Calculated properties

* trigonal silicon carbide (SiC) in No. 156, +3% uniaxial strain along [11-20]: DFT-r2SCAN energy difference ΔE with respect to the unstrained lattice 13.62 meV/atom, axial stress under uniaxial loading (tensile positive) 13.79 GPa
* orthorhombic InGa2Sb2P in No. 36: PET-OMAD-S (machine-learned potential) B0 53 GPa
* Ti2NbGeSi5 in C2: DFT-HSE06 ΔHf -0.56 eV per atom
* tetragonal Cu2InGaS4 in No. 82, +1.5% uniaxial strain along [110]: DFT-PBEsol lowest zone-centre optic mode frequency (negative when imaginary) 75.03 cm-1